{"formula": "monoclinic C10H8I2N2Pt", "sg": "C2/c", "case": "under 4 GPa", "xc": "r²SCAN", "remark": "doubtful", "directional harmonic mean hole mass ⟨1/m_h*⟩⁻¹ [m_0]": 2.141}